the reaction CCHCH2CCCH2CH2CHO* → CCHCH2CCCH2CH2CO* + H* on Ru(0001) was studied in harmonic transition-state theory on r2SCAN+rVV10//rev-vdW-DF2 (remark: the same calculation in rev-vdW-DF2 missed its lab check on barriers), where its log10 k$_{fwd}$ (s⁻¹) at 200 °C equals 12.5, its log10 k$_{fwd}$ (s⁻¹) at 300 °C equals 12.7, its log10 k$_{fwd}$ (s⁻¹) at 400 °C equals 12.9 and its 300 °C reverse rate constant per site at unit coverages, log10(k/s⁻¹) equals 6.7.